Calculated properties

Q: What does rev-vdW-DF2 give for cyclo-CCH(O)CH2CH2CCHCH2CH adsorbed on Rh(111)?
A: The net adsorbate charge (Bader partitioning of the electron density) is -0.71 e, the ΔΦ upon adsorption (1 adsorbate per 1.01 nm²) is -0.94 eV and the ω_max of the adsorbate (harmonic) is 2996 cm-1.

Q: What does r2SCAN give for P at the Σ7 (0001) twist grain boundary in hcp Ru (lowest-energy interstitial site, one solute atom per 1.33 nm²) (remark: this method missed its lab check)?
A: The segregation energy ΔE_seg from a bulk Ru substitutional site (negative if bound) is 0.02 eV.

Q: What does ωB97M-V//PBE0-D3(BJ) give for the gas-phase reaction Ru(dmp)2 → Ru(dmp) + dmp (dmp: 3-dimethylaminopropyl) (remark: not checked against measurements; unsure, as CCSD(T) disagrees; a ground state's spin is unsure)?
A: The bond dissociation enthalpy at 298 K is 376.2 kJ mol⁻¹, the reaction free energy at 298 K and 1 bar is 301 kJ mol⁻¹, the reaction free energy at 500 K and 1 bar is 250 kJ mol⁻¹ and the reaction free energy at 700 K and 1 bar is 200 kJ mol⁻¹.

Q: What does ωB97M-V//ωB97X-D3(BJ) give for the gas-phase ion-pair formation e⁻ + FeH2 → FeH⁺ + H⁻ + e⁻ (remark: not checked against measurements)?
A: The thermodynamic energy threshold E_thr at 0 K is 9.58 eV.